Computed values

rSCAN predicts that Ta2Nb4AsP5 in Cm (remark: doubtful: it includes the strain energy of another functional's geometry) has an E_form of -1.04 eV per atom.
r2SCAN+rVV10 gives Nb2V3Ni in R-3m an E_form of -0.10 eV per atom.
HSE gives RuRh2Pt in I4/mmm (remark: doubtful: it includes the strain energy of another functional's geometry) an E_form of 0.01 eV per atom.
AM05+SOC gives W2VSi2 in P4/mbm (remark: doubtful: it includes the strain energy of another functional's geometry) an E_form of -0.20 eV per atom.
GGA-PBEsol predicts that barium sulfate (BaSO4) in I4_1/amd has an E_form of -2.31 eV per atom. Measurements on BaSO4 (barite, Pnma) find a formation enthalpy of -1473 kJ/mol (298 K).
r²SCAN gives Ti2Sn in P6_3/mmc an E_form of -0.38 eV per atom.
TM predicts that Be2Zn3Se5 in R3m (remark: doubtful: it includes the strain energy of another functional's geometry) has an E_form of -0.64 eV per atom.
r²SCAN gives cubic strontium germanate an E_form of -2.44 eV per atom.
WC predicts that CaBiS2Cl in C2/m has an E_form of -1.44 eV per atom.
SOGGA predicts that Ca2WO5 in C2/c (remark: doubtful: it includes the strain energy of another functional's geometry) has an E_form of -2.72 eV per atom.
DFT-LDA gives In2Ga3P4Sb in Cm an E_form of -0.26 eV per atom.
RPA@r2SCAN gives Sr2BiSbO6 in R-3 an E_form of -2.25 eV per atom.
MS2 predicts that ScCo2Sn in Fm-3m (remark: doubtful: it includes the strain energy of another functional's geometry) has an E_form of -0.52 eV per atom.
r²SCAN gives RhAlI6 in C2 (remark: doubtful: it includes the strain energy of another functional's geometry) an E_form of -0.73 eV per atom.
optB88-vdW predicts that MnFePd in I4mm (remark: not the ground state; doubtful: it includes the strain energy of another functional's geometry) has an E_form of 0.11 eV per atom.
GGA-PBEsol gives Ti3RuAl2 in P4/mmm an E_form of -0.44 eV per atom.
HSE predicts that Ba2FeH6 in Fm-3m has an E_form of -0.51 eV per atom.
LAK predicts that Ga2SbS4 in I4/m (remark: doubtful: it includes the strain energy of another functional's geometry) has an E_form of -0.58 eV per atom.
mBEEF predicts that chalcopyrite zinc tin arsenide has an E_form of -0.23 eV per atom. When it is measured, the formation enthalpy is -58.6 kJ/mol.
PET-OMat-S (machine-learned potential) predicts that CaPdCuP2 in I-4m2 has an E_form of -0.73 eV per atom.
rVV10 predicts that Hf4ZnGaC2 in P-6m2 has an E_form of -0.64 eV per atom.
DFT-LDA gives InGa4N2As3 in R3m (remark: doubtful: it includes the strain energy of another functional's geometry) an E_form of -0.19 eV per atom.
MACE-MPA-0 (machine-learned potential) predicts that ScAgGa2 in P4/mmm has an E_form of -0.40 eV per atom.
GGA-PBEsol gives Mg2Sc4Pd3Zn3 in Imm2 an E_form of -0.58 eV per atom.